r²SCAN shifted to the HSE06 gap gives PbLiRbF6 (P-31c) an onset of direct absorption at 1 per μm of 5.82 eV, a calculated onset above band gap of 0.12 eV, an onset of direct absorption at 10 per μm of 6.15 eV, a direct absorption at 589 nm of 0.00 per μm and an efficiency of an ideal solar cell 0.5 μm thick by direct absorption of 0.0 %.

r²SCAN+rVV10 gives IrRh2La6Te3 (C2/m) a resistivity times mean free path along worst axis of 23.3 ×10⁻¹⁶ Ω m².

HSE06 gives CuC2S2O6F6 (P-1) a calculated band gap of 4.09 eV.

r²SCAN+rVV10 predicts that Rb2Se2 (P-62m) has a bulk over shear modulus of 2.20, a longitudinal sound speed of 2.75 km/s, a transverse sound speed of 1.46 km/s, a mean sound speed of 1.64 km/s, a Debye temperature of 145 K and a minimum lattice thermal conductivity of 0.28 W/(m K).

r²SCAN+U predicts that PuNa3I6 (C2) has an other spins edge below the valence band top of 0.40 eV and an other spins edge above the conduction band bottom of 1.76 eV.

r²SCAN+rVV10 predicts that BaSbSe3 (P2_1/c) has a nearest neighbours (Sb–Se) of 2.62 Å and a nearest neighbours (Ba–Se) of 3.23 Å.

r²SCAN shifted to the HSE06 gap gives VNbCaO6 (P-31c) an onset of direct absorption at 1 per μm of 3.68 eV, a calculated onset above band gap of 0.10 eV, an onset of direct absorption at 10 per μm of 3.73 eV, a direct absorption at 589 nm of 0.00 per μm and an efficiency of an ideal solar cell 0.5 μm thick by direct absorption of 0.6 %.

r2SCAN gives Sn4CuV (P4/mcc) a mean Bader basin volume (V) of 12.8 Å³, a mean Bader basin volume (Cu) of 15.0 Å³ and a mean Bader basin volume (Sn) of 23.9 Å³.